Calculated properties

[r²SCAN] a-InGaZnO4 at a low density of 4.75 g/cm³, O atom (bonded to 2 In and 1 Ga; 2.63 Å from the defect) at an O vacancy (charge +2; the missing O was bonded to 2 In and 1 Ga; nearest metals Ga at 1.7 Å, In at 2.5 Å, In at 2.7 Å, Zn at 3.1 Å and In at 3.4 Å) (remark: not checked against measurements; a learned potential made the glass; without the cell's charged background, about 0.2 eV higher per unit of positive charge; with the core hole its sign may differ): initial-state O 1s binding-energy shift (relative to its element's mean in the defect-free film) = 0.22 eV, initial-state O 1s binding-energy shift (relative to the same atom without the defect) = 0.33 eV